With HSE06, we obtain for Ho$_{2}$LiO$_{4}$Rb in Cmcm, orthorhombic (remark: 4f levels left out) a calculated E$_{gap}$ of 5.15 eV. With HSE06, we obtain for Fr$_{2}$Te in Fm$\bar{3}$m, cubic a calculated E$_{gap}$ of 2.12 eV. With HSE06, we obtain for BiCl$_{6}$CsV in P312, trigonal a calculated E$_{gap}$ of 3.22 eV. Calculations on AsSeS in P21 with HSE06 yield a calculated E$_{gap}$ of 1.96 eV. Calculations on Ge$_{2}$LaPt in Cmcm, orthorhombic with r2SCAN yield a calculated E$_{gap}$ of 0.00 eV. With HSE06, we obtain for Na2Co(SeO4)2 in #2 a calculated E$_{gap}$ of 4.48 eV. Calculations on F$_{5}$Nb in Pnma, orthorhombic with r²SCAN+rVV10 yield a calculated E$_{gap}$ of 5.52 eV. With HSE06, we obtain for CN$_{2}$Pb in Pnma, orthorhombic a calculated E$_{gap}$ of 2.52 eV. Calculations on La$_{2}$NiO$_{6}$Ru in R$\bar{3}$, rhombohedral with HSE06 yield a calculated E$_{gap}$ of 1.85 eV. With HSE06, we obtain for Sr2YScS4 in P2/m a calculated E$_{gap}$ of 0.00 eV. With HSE06, we obtain for F$_{7}$HgNa$_{4}$ in Cm, monoclinic a calculated E$_{gap}$ of 0.00 eV. With HSE06, we obtain for Cu$_{2}$Na$_{2}$S$_{4}$Sn in C2/m, monoclinic a calculated E$_{gap}$ of 0.48 eV.